First-principles data

We ran r²SCAN+rVV10 on C7H5BrO2 in P21/c, no. 14 and found that its electron mass parallel to the a-axis is 5.8 m_e and its effective electron mass in the b direction is 6.4 m_e.

When CaLa2Ni8Pt intermetallic in R-3m, no. 166 is calculated with DFT-r2SCAN, the Pt 5d electron count per atom (filled states) is 8.9 and the DOS-weighted average of E − EF over occupied Pt 5d states is -3.92 eV.

When Cs2Na2CeSe4 (cesium sodium cerium selenide) in C2/m, no. 12 is calculated with r²SCAN with spin–orbit coupling, the hole-band spin splitting is 0.00 meV, the coefficient α of the SOC-induced valence-band spin splitting is 0.00 eV Å, the spin-orbit-induced spin splitting in the conduction band is 0.00 meV and the linear spin-splitting coefficient of the conduction band is 0.00 eV Å.

We ran r²SCAN+rVV10 on TeSe2O6 in R3 and found that its avg. Bader vol. (Te) is 13.8 Å³, its avg. Bader vol. (Se) is 15.5 Å³ and its avg. Bader vol. (O) is 15.4 Å³.

We ran DFT-r2SCAN on Y5Fe2Au in I4/mcm and found that its plasma frequency ωp is 1.75 eV, its √⟨v_F²⟩ is 1.99 ×10⁵ m/s, its ρ0 × λ is 36.6 ×10⁻¹⁶ Ω m², its ωp,min is 1.68 eV, its Drude plasma energy (maximum over directions) is 1.78 eV and its ρλ along the most favorable axis is 34.7 ×10⁻¹⁶ Ω m².

When Sc5TiAl4 intermetallic in P4/mmm, no. 123 is calculated with DFT-r2SCAN, the Vzz at the Ti nucleus is 0.30 ×10²¹ V/m², the quadrupole asymmetry parameter for titanium is 0.00, the magnitude of CQ(Ti) is 1.78 MHz and the position of the highest-frequency peak in the titanium NQR spectrum is 0.382 MHz.

When Y5Zn4Al intermetallic in P4/mmm, no. 123 is calculated with DFT-r2SCAN, the V/N is 22.8 A^3/atom.

We ran DFT-r2SCAN on Li6Ce2UN6 in P-31m and found that its shortest Li–N distance is 2.05 Å, its shortest U–N distance is 2.29 Å and its shortest Ce–N distance is 2.46 Å.